Simulation summary

Formula, Space group, Functional, Formation energy from the elements [eV/atom]
triclinic InSiS3, "P1, no. 1", DFT-r2SCAN, -0.71